First-principles data

Q: What does rev-vdW-DF2 give for the band of the C-C stretch of CH3 bonded to C (mixed with the rock of CH3 bonded to C; the highest in wavenumber of 3 such; 4 modes per cell) at the reacting site after the step Hf(NEtMe)4 → Hf(NEtMe)3* + NEtMe* on bare β-Si3N4(0001) (1.5 nm² cell) (remark: the product may have lower forms)?
A: The average length of the bonds undergoing the stretching vibration is 1.531 angstrom.

Q: What does rev-vdW-DF2 give for the band of the Si-O stretch of O bonded to Hf and Si (one mode per cell) at the reacting site after the step O-H* + SiCl4 → O-SiCl3* + HCl on hydroxylated monoclinic HfO₂(-111) with terminal and bridging OH densities of 2.3 and 2.3 nm⁻² respectively (1.3 nm² cell) (remark: the product may have lower forms)?
A: The average length of the bonds undergoing the stretching vibration is 1.643 angstrom.

Q: What does rev-vdW-DF2 give for the band of the Si-Si stretch of SiH3 bonded to Si (mixed with the motion of the slab's own bonds; 2 modes per cell) at the reacting site after the step Si2H6(g) → SiH3* + SiH3* (at two neighbouring top atoms (bare Si and bare Si)) on Si(111) with adsorbed H covering the rest of the surface (1.2 nm² cell) (remark: the product may have lower forms)?
A: The average length of the bonds undergoing the stretching vibration is 2.357 angstrom.

Q: What does GGA-PBEsol give for the band of the antisymmetric Mo-O stretch of O bonded to two Al and Mo (mixed with the skeletal bend at Al bonded to six O; one mode per cell) at the reacting site before the step O-H* + (O)2MoF4* → (O)3MoF3* + HF (earlier: MoF6 binds at O-H and loses F as HF, then the grafted group loses F as HF to another O-H) on OH-terminated α-Al₂O₃(0001) with 15.3 bridging OH nm⁻² (1.4 nm² cell)?
A: The average length of the bonds undergoing the stretching vibration is 1.849 angstrom.

Task: estimate the rev-vdW-DF2 result for the band of the symmetric C-H stretch of CH3 bonded to N (4 modes per cell) at the reacting site after the step O-SiMe3* + SiH(NMe2)3 → O-SiH(NMe2)2* + SiMe3(NMe2) (earlier: SiMe3(NMe2) binds at O-H and loses NMe2 as HNMe2) on α-cristobalite SiO₂(101) slab bearing 4.9 single silanols (≡Si-OH) per square nanometer of surface (1.6 nm² cell) (remark: the product may have lower forms).
Answer: average length of the bonds undergoing the stretching vibration 1.107 angstrom

Q: What does GGA-PBEsol give for the band of the symmetric C-H stretch of CH3 bonded to Ga (2 modes per cell) at the reacting site after the step GaMe3 → GaMe2* + Me* on bare (111)-oriented Ir (1.0 nm² cell) (remark: the product may have lower forms)?
A: The average length of the bonds undergoing the stretching vibration is 1.102 angstrom.

Q: What does rev-vdW-DF2 give for the band of the O-H stretch of hydrogen-bonded OH bonded to two Zn (mixed with the O-H stretch of hydrogen-bonded OH bonded to In and Zn; one mode per cell) at the reacting site before the step O-H* + O-SiH2(NEt2)* → (O)2SiH2* + HNEt2 (earlier: SiH2(NEt2)2 binds at O-H and loses NEt2 as HNEt2) on amorphous InGaZnO4 with 6.9 OH per nm² (1.2 nm² cell) (remark: one small patch, and a learned potential made the glass)?
A: The average length of the bonds undergoing the stretching vibration is 0.985 angstrom.

Task: estimate the rev-vdW-DF2 result for the band of the antisymmetric C-H stretch of CH3 bonded to N (10 modes per cell) at the reacting site after the step Ti(NMe2)4 → Ti(NMe2)3* + NMe2* on bare (0001)-oriented Ru (1.0 nm² cell) (remark: the product may have lower forms).
Answer: average length of the bonds undergoing the stretching vibration 1.109 angstrom

Q: What does rev-vdW-DF2 give for the band of the symmetric Mo-N stretch of N bonded to three Ga and Mo (mixed with the Ga-N stretch of N bonded to three Ga and Mo; one mode per cell) at the reacting site after the step MoO2Cl2 → MoO2Cl* + Cl* on clean GaN(10-10) (1.0 nm² cell) (remark: the product may have lower forms)?
A: The average length of the bonds undergoing the stretching vibration is 2.014 angstrom.

Q: What does GGA-PBEsol give for the band of the symmetric C-H stretch of CH3 bonded to N (one mode per cell) at the reacting site after the step SiMe3(NMe2) → SiMe3* + NMe2* on clean InP(110) (1.5 nm² cell) (remark: the product may have lower forms)?
A: The average length of the bonds undergoing the stretching vibration is 1.116 angstrom.

Q: What does rev-vdW-DF2 give for the band of the Mo-O stretch of O bonded to Mo (one mode per cell) at the reacting site after the step MoO2Cl2 → MoO2Cl* + Cl* on bare β-Ga2O3(010) (1.4 nm² cell) (remark: other bonds also changed, which the equation doesn't show; the product may have lower forms)?
A: The average length of the bonds undergoing the stretching vibration is 1.684 angstrom.

Q: What does r2SCAN+rVV10 give for the band of the antisymmetric Zr-O stretch of O bonded to Hf and two Zr (mixed with the skeletal bend at Hf bonded to three Cl and three O; one mode per cell) at the reacting site after the step O-H* + HfCl4 → O-HfCl3* + HCl on hydroxylated monoclinic ZrO₂(001) (bridging OH density 7.5 nm⁻²) (1.1 nm² cell) (remark: the product may have lower forms)?
A: The average length of the bonds undergoing the stretching vibration is 2.054 angstrom and the Cartesian interatomic force constant along the bond is 8.7 eV/Å².

Task: estimate the r2SCAN+rVV10 result for the band of the O-C stretch of CH bonded to two C and O (mixed with the C-C stretch of CH3 bonded to C; one mode per cell) at the reacting site after the step AlMe2(OiPr) → AlMe(OiPr)* + Me* on bare Mo(110) (1.1 nm² cell) (remark: the product may have lower forms).
Answer: average length of the bonds undergoing the stretching vibration 1.462 angstrom, Cartesian interatomic force constant along the bond 10.6 eV/Å² and fraction of the band's vibrational character from the assigned motion 46 %

Q: What does rev-vdW-DF2 give for the band of the Ge-O stretch of O bonded to Ge and Hf (mixed with the Hf-O stretch of O bonded to Ge and Hf; the lower in wavenumber of 2 such; one mode per cell) at the reacting site after the step O-H* + Hf(NMe2)4 → O-Hf(NMe2)3* + HNMe2 on germanium (100)-(2×1) surface with one OH group and one hydrogen atom per dimer and the groups lined up on one side of the row (1.3 nm² cell) (remark: the product may have lower forms)?
A: The average length of the bonds undergoing the stretching vibration is 1.786 angstrom.

Task: estimate the r2SCAN+rVV10 result for the band of the N-H stretch of weakly hydrogen-bonded NH bonded to Al and Hf (one mode per cell) at the reacting site after the step N-H* + Hf(NEtMe)4 → N-Hf(NEtMe)3* + HNEtMe on (NH₂ + H)/AlN(10-10) at full coverage (one NH₂ atop each surface Al, one H atop each surface N) (0.9 nm² cell) (remark: the product may have lower forms).
Answer: average length of the bonds undergoing the stretching vibration 1.024 angstrom and d(H···N) 2.50 angstrom

Q: What does r2SCAN+rVV10 give for the band of the Ga-H stretch of GaH bonded to three N (2 modes per cell) at the reacting site before the step H* + H* → H2(g) (at two neighbouring top atoms (Ga-H and Ga-H); with H on three top atoms in four) on H-covered Al0.25Ga0.75N(0001) (1.0 nm² cell)?
A: The average length of the bonds undergoing the stretching vibration is 1.545 angstrom and the Cartesian interatomic force constant along the bond is 13.4 eV/Å².